We ran r2SCAN+SOC on a Cu-for-Mg substitution in tetragonal Mg2Pt9Ag (P4/mmm) (1/4 substitution) and found that its substitutional energy is 1.99 eV.